Formula, System, Method, Remark, Result
a free-standing (111) film of 6 cation layers cut from polar orthorhombic (Pca21) ZrO2, "polar axis c, 1×2 cell, with 2 × (OH⁻ added on the positive face and H⁺ added on the negative face), doped with 1 Si for Zr per 92 Å² cell, dopants in the middle layers", r2SCAN+rVV10, not checked against measurements; sensitive to the arrangement of H; the k-mesh can miss a band edge, ionization potential of the positively poled surface 6.17 eV; ionization potential (IP) of the negative polar face 6.31 eV; EA of the positively polarized surface 2.06 eV; EA (negative polar face) 2.20 eV; computed band gap (counting any surface states) 4.1 eV
Pca2_1 HfO₂ (010) slab in vacuum (6 cation layers), "polar axis c, 2×1 cell, bare, doped with 1 Al for Hf and 1 interstitial H per 53 Å² cell, dopants in the middle layers", one-shot HSE06 on r2SCAN+rVV10 orbitals and geometries, not checked against measurements; the k-mesh can miss a band edge, "surface ionization energy, face with the higher undoped-film vacuum level 8.42 eV; ionization energy of the face with the lower pre-doping vacuum level 8.94 eV; EA of the face with the higher vacuum level before doping 3.52 eV; electron affinity at the face with the lower pre-doping vacuum level 4.04 eV; computed band gap (counting any surface states) 4.9 eV"
freestanding (001)-oriented monoclinic ZrO₂ (P21/c) thin film with a thickness of 6 cation layers, "1 Hf (on Zr) per 54 Å² 2×1 cell, clean faces, dopants in the first cation layer", r2SCAN+rVV10, not checked against measurements; the k-mesh can miss a band edge, dopant-side surface ionization potential 8.14 eV; VBM depth below the far-side vacuum level 8.10 eV; EA (surface nearest the dopants) 3.88 eV; electron affinity of the far surface 3.84 eV; computed band gap (counting any surface states) 4.3 eV
"freestanding (110) film of cubic-phase CeO₂ (fluorite, space group Fm-3m) with a thickness of 8 cation layers", "2 HCl(ads) per side per cell, cell area 42 Å²", r2SCAN+rVV10, not checked against measurements; sensitive to the arrangement of H; the k-mesh can miss a band edge, ionisation energy I measured to the upper of the slab's two vacuum levels 7.53 eV; ionisation energy on the lower-vacuum-level side 7.34 eV; depth of the conduction band minimum below the higher of the two surface vacuum levels 5.60 eV; electron affinity (EA) on the lower-vacuum-level side 5.41 eV; computed band gap (counting any surface states) 1.9 eV
a free-standing (-111) film of 6 cation layers cut from monoclinic (P21/c) ZrO2, "with 2 H2O taken up on each face, doped with 1 Al for Zr and 1 interstitial H per 44 Å² cell, dopants in the outermost cation layer", one-shot HSE06 on r2SCAN+rVV10 orbitals and geometries, not checked against measurements; sensitive to the arrangement of H; the k-mesh can miss a band edge, dopant-side surface ionization potential 6.89 eV; VBM depth below the far-side vacuum level 7.33 eV; EA (surface nearest the dopants) 1.49 eV; electron affinity of the far surface 1.94 eV; computed band gap (counting any surface states) 5.4 eV
freestanding rutile-type TiO₂ (P42/mnm) nanosheet with (110) faces and a thickness of 6 cation layers, "1 Ce_Ti in a bare 2×1 cell of 38 Å², dopants in the innermost layers", one-shot HSE06 on r2SCAN+rVV10 orbitals and geometries, not checked against measurements; the k-mesh can miss a band edge, ionisation energy I measured to the upper of the slab's two vacuum levels 8.46 eV; ionisation energy on the lower-vacuum-level side 8.03 eV
Pca2_1 HfO₂ (011) slab in vacuum (8 cation layers), "polar axis ∥ c, H₂O adsorbed on both sides (4 per side per 37 Å² cell), the positive side losing 1 H⁺ per cell to the negative side", r2SCAN+rVV10, not checked against measurements; some molecules are loosely bound and turn easily; sensitive to the arrangement of H; the k-mesh can miss a band edge, ionization potential (IP) of the negative polar face 6.23 eV; EA of the positively polarized surface 2.10 eV; EA (negative polar face) 1.30 eV
Pca2_1 Hf₀.₅Zr₀.₅O₂ (001) slab in vacuum (6 cation layers), "c-axis polar, Hf and Zr planes alternating, (1×2) cell, 2 OH⁻ adsorbed at the positive polar face and 2 H⁺ at the negative polar face, 2 Sm substituted for Hf and 1 O vacancy in each 53 Å² cell, dopants in the first cation layer of the negative polar face", one-shot HSE06 on r2SCAN+rVV10 orbitals and geometries, not checked against measurements; includes a lasting rearrangement of the host; sensitive to the arrangement of H; the k-mesh can miss a band edge; 4f levels left out, ionization potential of the positively poled surface 7.54 eV; ionization potential (IP) of the negative polar face 7.31 eV; EA of the positively polarized surface 2.19 eV; EA (negative polar face) 1.95 eV; computed band gap (counting any surface states) 5.3 eV
freestanding rutile-type GeO₂ (P42/mnm) nanosheet with (110) faces and a thickness of 6 cation layers, "1 Hf (on Ge) per 36 Å² 2×1 cell, clean faces, dopants in the first cation layer", r2SCAN+rVV10, not checked against measurements; the k-mesh can miss a band edge, dopant-side surface ionization potential 7.87 eV; VBM depth below the far-side vacuum level 8.11 eV; EA (surface nearest the dopants) 5.85 eV; electron affinity of the far surface 6.09 eV; computed band gap (counting any surface states) 2.0 eV
substrate-free (100) film of beta-Ga₂O₃ (C2/m) made up of 6 cationic layers, "(hkl) relative to a 12.2 Å × 3.0 Å × 5.8 Å cell, 2 × 1 in-plane supercell, adsorbate-free, 2 Zn on Ga sites with 1 V_O per 35 Å² cell, dopants in the first cation layer", r2SCAN+rVV10, not checked against measurements; the k-mesh can miss a band edge, dopant-side surface ionization potential 6.89 eV; VBM depth below the far-side vacuum level 7.14 eV; EA (surface nearest the dopants) 4.21 eV; electron affinity of the far surface 4.46 eV; computed band gap (counting any surface states) 2.7 eV
a free-standing (0001) film of 6 cation layers cut from hexagonal (P-3m1) La2O3, "indexed on a 3.9 × 3.9 × 6.1 Å cell, 2×2 cell, bare, doped with 1 Si for La and 1 N for O per 53 Å² cell, dopants in the middle layers", r2SCAN+rVV10, not checked against measurements; the k-mesh can miss a band edge, ionisation energy I measured to the upper of the slab's two vacuum levels 5.25 eV; ionisation energy on the lower-vacuum-level side 4.95 eV; depth of the conduction band minimum below the higher of the two surface vacuum levels 1.48 eV; electron affinity (EA) on the lower-vacuum-level side 1.17 eV; computed band gap (counting any surface states) 3.8 eV